Simulation summary

Formula, Space group, Method, Bulk elastic modulus [GPa]
V₂SnGe, "Pmmm, #47", PET-OMat-S (machine-learned potential), 123